formula & symmetry & case & functional & remark & result \\
\hline
single Mo adatom on monolayer h-BN under 3% of biaxial tension & - & - & rev-vdW-DF2 & the same calculation in r2SCAN+rVV10 missed its lab check on metal adatoms & Ead, free-atom reference (negative for exothermic adsorption) -0.283 eV \\
gas-phase dissociative electron attachment e⁻ + SeMe(tBu) → SeMe⁻ + tBu & - & - & r²SCAN-D4//ωB97X-D3(BJ) & not checked against measurements & Eth (thermochemical, 0 K) 0.55 eV \\
amorphous Ga-Zn-O with Ga:Zn = 2:1 & - & Ga atom (bonded to 4 O; 3.93 Å from the defect) at interstitial H (charge -1; as H on metal; nearest metals Ga at 1.5 Å, Zn at 2.2 Å, Ga at 2.7 Å, Ga at 3.2 Å and Zn at 3.7 Å) & r²SCAN & not checked against measurements; a learned potential made the glass; usually not the lowest form at this charge; without the cell's charged background, about 0.2 eV higher per unit of positive charge; with the core hole its sign may differ & initial-state Ga 1s core-level binding energy shift relative to the Ga average in the defect-free film -0.41 eV; change in the atom's initial-state Ga 1s binding energy on introducing the defect -0.12 eV \\
substitutional P on the Zr site in amorphous Zr41Si11N48 & - & avg. over sites & r²SCAN & not checked against measurements; a learned potential made the glass; some hops differ from the host atom's; some hops don't start from their lowest state; sites were chosen for an easy hop of the host's atom & impurity–vacancy binding energy with a neighboring V_Zr (positive values mean attraction) 0.10 eV; ΔQ relative to Zr self-diffusion (ΔEm − Eb, vacancy mechanism, Eb > 0 for attraction) -1.02 eV \\
GaN & - & Si–Cd complex (Si(Ga)–Cd(Ga)), charge 0, C1 symmetry, local vibrational mode: the highest of 10 found about its light atoms, mainly a stretch of N-Si & HSE06 at r²SCAN's lattice & the defect has a further local mode, which wasn't calculated & ω_harm 864 cm⁻¹ \\
La-substituted polar orthorhombic HfO2 with La on 6.25% of cation sites and 1.56% of the O sites vacant to compensate it & - & on a (001) polar-phase template at -3% epitaxial strain, in its own energetically favored orientation, one Hf30La2O63 quasirandom configuration & HSE06 on r²SCAN+rVV10 geometries & not checked against measurements & energy difference from the polar Pca2_1 film, E − E_film(Pca2_1) -67.9 meV per formula unit \\
gas-phase dissociation YCp2H⁺ (rearranged) → YCp2 + H⁺ & - & - & ωB97M-V//ωB97X-D3(BJ) & not checked against measurements & dissociation energy at 0 K 9.66 eV \\
combined attack of H3PO4 and H3O⁺ on a Si(CH3)2(NH2)-NHSiH3 cluster representing SiCN with Si–N bond rupture in aqueous medium & - & 1 M pre-complexed etchant, +3 explicit H2O, associative route & ωB97M-V/C-PCM//B3LYP-D4 & this method missed its lab check; the vibrations don't confirm a saddle & G(TS1) − G(separated reactants) for Si–O formation at 25 °C -10.7 kJ/mol \\
OH-terminated m-ZrO2(-111) (4.5 bridging OH nm⁻²) & - & C atom (in C10H31N5Ta; bonded to 3 H and N; one of 10 alike) of reacted Ta(NMe2)5 (turned into C10H31N5Ta (with H from the slab, on O)), at a coverage of 0.75/nm² & r²SCAN+rVV10 & other products may be lower & minimum bond distance r_min(C–H) 1.09 Å; longest C-H bond distance 1.10 Å; d(C–N) 1.45 Å; height along the surface normal, measured from the adsorbate-free slab's topmost heavy atom 3.7 Å \\
beta-Si3N4 & P63/m & Y on Si's site, charge -1 & r²SCAN + T-matrix & not checked against measurements; the defect's scattering is probably a little low; a charged defect's resonance can depend on the cell's size; this method makes the pure crystal's conductivity far too high & lowest resonance frequency in phonon scattering from the phase shifts, including broad resonances 2.9 THz \\
anatase (TiO2) & - & interstitial Ni diffusion, path: the lowest for long-range travel, charge +2 & GGA-PBEsol & a rival form or path lies close; not checked against measurements & migration volume (positive if pressure raises the barrier) 1.4 Å³ \\
C & Fd-3m & O on C's site next to a vacancy of C, charge +1, spin 1/2, about Cs symmetry, nucleus: C with 4 C at 1.54 to 1.57 Å, 4.39 Å from the atom with the most spin, mean of 2 alike & HSE & may be spin-contaminated & smallest-magnitude principal value of the ¹³C hyperfine tensor -16.1 MHz; ¹³C hyperfine principal value A2 (intermediate in magnitude) -16.3 MHz; largest-magnitude principal value of the ¹³C hyperfine tensor -26.3 MHz; core-polarization correction to the ¹³C Fermi-contact hyperfine coupling 3.45 MHz \\
the gas-phase dissociative electron attachment e⁻ + MgPh2 → MgPh⁻ + Ph & - & - & ωB97M-V//ωB97X-D3(BJ) & not checked against measurements & Eth (thermochemical, 0 K) 1.97 eV \\
2H-MoS2 & - & Ta–F complex (Ta(Mo)–F(S)), 2H polytype, at the measured lattice, charge 0, atom: S with 2 Mo at 2.41 to 2.42 Å and 1 Ta at 2.43 Å, 2.4 Å from the defect & r²SCAN & - & ground-state Bader charge of S -0.72 e; defect-induced change in the Bader charge on sulfur -0.09 e \\
sinoite (Si2N2O) & - & F–Al complex (F(O)–Al(Si)), lowest formation energy configuration for each q & HSE & the pair may not be bound; not checked against measurements & lowest principal elastic dipole moment at charge -2 and EF = Ev (positive sign: defect expands the lattice) 0.4 eV; median eigenvalue of Pij for q = -2 and EF = Ev (positive = lattice expansion) 9.1 eV; maximum principal elastic dipole, charge -2, EF − E_VBM = 0 (positive for expansion) 10.3 eV \\
unmodified tantalum (110) & - & ordered monolayer of the carboxylic acid C13H23F3O2 (R-COOH → RCOO* + ½ H2, R = 12,12,12-trifluorododecyl), 3.72 molecules/nm², 2 per cell & optB88-vdW on rev-vdW-DF2 geometries & not checked against measurements; a carboxylate has bent over, and binds through its carbon too & per-molecule reaction energy ΔEr (from the uncoated surface and gaseous reactant, ΔEr < 0 favorable) -4.92 eV \\
amorphous HfO2 with a surface fluorine density of 6.7 nm⁻² & - & C atom (bonded to 3 H and C; 0.6 Å above the adsorbate-free surface's top heavy atom; one of 2 alike) of intact adsorbed AlEt3, at a coverage of 0.84/nm² & HSE06 ΔSCF on r²SCAN+rVV10 geometries & its lab check passed, but had no case like this; one small patch, and a learned potential made the glass; the surface is metastable, as it has a lower form & C 1s binding energy (referenced to the vacuum level of the adsorbate-free surface, calibrated to one measured line) 289.88 eV \\
wz-ZnO:Li,Y with 8.33% Li and 8.33% Y as percentages of all cation sites & - & zero stress, one Zn40Li4Y4O48 special quasirandom structure (SQS), single-domain & r²SCAN+rVV10 & not checked against measurements & piezoelectric tensor component e33 1.69 C/m2; piezoelectric tensor component e31 -0.77 C/m2; piezoelectric tensor component e15 -0.55 C/m2; piezoelectric stress constant e31,f of a clamped thin film -1.84 C/m2 \\
amorphous In-Ga-O with In:Ga = 1:1 & - & O atom (bonded to 1 In and 2 Ga; 2.85 Å from the defect) at an O vacancy holding one H (charge -1; as H on metal; the missing O was bonded to 2 In and 1 Ga; nearest metals Ga at 1.9 Å, In at 2.3 Å, In at 2.5 Å, In at 3.6 Å and Ga at 3.7 Å) & r²SCAN & not checked against measurements; a learned potential made the glass; it may ionize in a larger cell; metals trap two of the electrons, and in HSE06 such forms are almost never as stable as charge +1; without the cell's charged background, about 0.2 eV higher per unit of positive charge; with the core hole its sign may differ & initial-state O 1s core-level binding energy shift relative to the O average in the defect-free film 0.41 eV; change in the atom's initial-state O 1s binding energy on introducing the defect -0.03 eV \\
Ga dangling bond (backed by three N) with the Ga replaced by Ge, near the interface of SiO2 on the polar faces of GaN & - & 0.6 Å from the SiO2/Ga-face GaN(0001) interface (interface 1), on the GaN side & HSE & one site in one model; one charge is only metastable; the carrier is trapped on other atoms nearby; this method missed its lab check & defect transition level (0/-1) above EV of GaN 3.49 eV; defect transition level (-1/-2) above EV of GaN 4.09 eV \\
TiAlN2 & I41/amd & bromine trapped by the nitrogen vacancy, Br with 3 Al, 3 Ti, 10 N neighbours, energy includes forming the N vacancy, Br source HBr with H2 as by-product, removed N to the pure element & PBEsol on rescaled r²SCAN geometries & not checked against measurements & heat of solution without zero-point correction 7.80 eV; energy of solution corrected for zero-point vibrations using r2SCAN frequencies 7.82 eV \\
amorphous InGaZnO_x (In/Ga/Zn molar ratio 5/1/6) & - & O atom (bonded to 2 In, 1 Ga and 1 Zn at 1.84 to 2.52 Å), sample 7, generated by quenching, no defect introduced & HSE06 on r²SCAN geometries & such values missed their lab check; a learned potential made the glass & ¹⁷O quadrupole coupling C_Q (eQV_zz/h) 3.35 MHz \\
amorphous Sc2O3 & - & one N2 molecule & r²SCAN on r²SCAN+rVV10 geometries & not checked against measurements; a learned potential made the glass; for the intact gas, which may also react with the glass & ΔE_sol (free gas → lowest-energy site, negative if exothermic, median over 5 cells) 2.17 eV \\
non-polar orthorhombic (Pbcn) Hf0.5Zr0.5O2 & - & clamped to the polar phase's (011) plane at +2% biaxial strain, in its own lowest orientation, one quasi-random Hf16Zr16O64 cell & r²SCAN & not checked against measurements & energy difference from the polar Pca2_1 film, E − E_film(Pca2_1) 65.7 meV per formula unit \\
the gas-phase dissociative electron attachment e⁻ + HfCl4(NCMe) → HfCl3(NCMe)⁻ + Cl & - & NCMe: acetonitrile & CCSD(T)//ωB97X-D3(BJ) & not checked against measurements & Eth (thermochemical, 0 K) 1.90 eV \\
clean (111)-oriented Cu2O surface & - & surface O atom (bonded to Cu, and to C and Al of the adsorbate; 1.1 Å above the adsorbate-free surface's top heavy atom) beside reacted AlMe2Cl (split into CH3AlCl (on Cu and O) and CH3O (with O from the slab, with no bond to the surface)), at a coverage of 0.81/nm² & HSE06 ΔSCF on r²SCAN+rVV10 geometries & its lab check passed, but had no case like this; another termination may be more stable; the surface is metastable, as it has a lower form; other products may be lower & O 1s binding energy (referenced to the vacuum level of the adsorbate-free surface, calibrated to one measured line) 537.56 eV; O 1s chemical shift referenced to the substrate's own O 1s line 1.88 eV \\
rutile SnO2 & P42/mnm & Zn–N complex (Zn(Sn)–N(O)), charge +2, spin 1/2, about C1 symmetry, nucleus: O with 1 N at 1.36 Å and 2 Sn at 2.21 to 2.26 Å, 1.36 Å from the atom with the most spin & r²SCAN on HSE06 geometries & in a test radical the isotropic part was over 25% off the all-electron value & isotropic hyperfine parameter a for ¹⁷O -14.7 MHz; A_dip(¹⁷O) (A∥ = A_iso + 2A_dip) -14.9 MHz \\
aqueous conversion of [WF3(OH)3]²⁻ (octahedral, triplet) to [WOF3(OH)]²⁻ (square pyramidal, singlet) & - & H₂O(l) used to balance the equation & ωB97M-V/SMD//B3LYP-D4 with no outer waters & not checked against measurements & standard Gibbs free energy change at 25 °C 66.3 kJ/mol \\
co-substituted orthorhombic HfO2 (space group Pbcn, No. 60) with cation-site occupancies of 12.5% Al and 6.25% Si and 3.12% of the O sublattice unoccupied to balance the charge & - & cell and ions relaxed to zero stress, single Hf26Al4Si2O62 SQS cell & r²SCAN+rVV10 & - & volume per cation 34.05 Å³ \\
third intermediate in the aqueous cleavage of the Si-N bond of SiF3-N(SiH3)2 (a cluster model of silicon nitride) by F⁻ & - & 6 further explicit waters, etchant at 1 mol/L, associative path; at this point: adduct & ωB97M-V/SMD//B3LYP-D4 & - & Wiberg index of the scissile Si–N bond to the leaving group 0.38; IAO partial charge of the central Si 1.95 e; IAO-derived partial atomic charge on the N being displaced -1.10 e; Wiberg bond order (WBO) of the new silicon–oxygen bond 0.58 \\
Si(110) covered with hydrogen except at the reacting site & - & band of the umbrella of CH3 bonded to Si (one mode per cell) at the reacting site after the step SiH3CH3(g) → SiH2CH3* + H* (at two bonded surface atoms (bare Ge and bare Ge)), cell covering 1.3 square nanometres & r²SCAN+rVV10 & not checked against measurements; the product may have lower forms & IR intensity per cell with the field normal to the surface 3.6 km/mol \\
acid hydrolysis of the Ge–O bond in Ge(OH)3-OSiH3 (a cluster model of SiGe oxide) with aqueous H3O⁺ & - & with 4 extra explicit water molecules and 1 M etchant, via an associative route & LC-ωPBE-D3(BJ)/SMD//B3LYP-D4 & this method missed its lab check; probably too high, as the hydronium must stay beside the bond & G_rel of the product complex (25 °C, reference: infinitely separated reactants) 36.3 kJ/mol \\